PrPdTl (11-21) in P-62m, no. 189 by RPBE => adsorption energy of atomic carbon at the GGA-RPBE level 3.24 eV, *CH3 adsorption energy ΔE from RPBE 0.76 eV, RPBE adsorption energy of C relative to that of CH3 2.49 eV
Sc3Ni7B2 (10-10) in P6_3/mmc, no. 194 by RPBE => adsorption energy of atomic carbon at the GGA-RPBE level 1.81 eV
YNiGe in Pnma, (101) surface by RPBE => adsorption energy of atomic carbon at the GGA-RPBE level 2.52 eV
LuRh2B2 in I4/mmm, (001) surface by RPBE => adsorption energy of atomic carbon at the GGA-RPBE level 2.55 eV